Computed values

r²SCAN+rVV10 gives the band of the skeletal bend at C bonded to three C, Pt and Ru (mixed with the rock of CH2 bonded to C and Ru; Pt-C stretch of CH3 bonded to Pt; the 2nd highest in wavenumber of 4 such; one mode per cell) at the reacting site after the step Pt(MeCp)Me3 → C9H15Pt* + H* (Pt(MeCp)Me3 dissociates at a C-H bond of the ring's methyl) on Ru(0001), with a quarter layer of O in hcp hollows (2×2) (1.0 nm² cell) (remark: the product may have lower forms) a portion of the band attributable to the stated motion of 31 %.
r²SCAN+rVV10 gives the band of the twist of CH2 bonded to C and Ga (mixed with the rock of CH3 bonded to C; the higher in wavenumber of 2 such; one mode per cell) at the reacting site after the step O-H* + GaEt3 → O-GaEt2* + C2H6 on hydroxylated m-HfO2(-111) surface (OH coverage: 2.3 nm⁻² terminal, 2.3 nm⁻² bridging) (in-plane cell area of 1.3 nm²) (remark: the product may have lower forms) a portion of the band attributable to the stated motion of 44 %.